Computed values

[PET-OMat-S (machine-learned potential)] cubic FeS (F-43m): heat of formation = -0.31 eV atom⁻¹; vs measured: FeS (phase not stated): formation enthalpy -100.1 kJ/mol (298 K)
[GGA-PBEsol] tetragonal Pb2NiN2 (I4/mmm) (remark: doubtful: it includes the strain energy of another functional's geometry): heat of formation = 0.61 eV atom⁻¹
[r²SCAN] IrCuAl2 (P4mm): heat of formation = -0.47 eV atom⁻¹
[LDA] monoclinic In2GaAlO6 (Cm): heat of formation = -2.24 eV atom⁻¹